{"compound": "bare β-Si3N4(10-10)", "system": "reacted AlCl3 (split into AlCl (on N) and 2 × Cl (on Si)), coverage 0.76 per nm²", "method": "r²SCAN on r²SCAN+rVV10 geometries", "remark": "other products may be lower", "shift of the vacuum level by the adsorbate (relative to the adsorbate-free surface) [eV]": 0.21}
{"compound": "clean Si0.5Ge0.5(100)-p(2×2) with buckled dimers", "system": "intact adsorbed HCOOH, surface concentration Γ = 0.82 nm⁻²", "method": "r²SCAN on r²SCAN+rVV10 geometries", "remark": "one random arrangement of the alloy", "shift of the vacuum level by the adsorbate (relative to the adsorbate-free surface) [eV]": -0.69}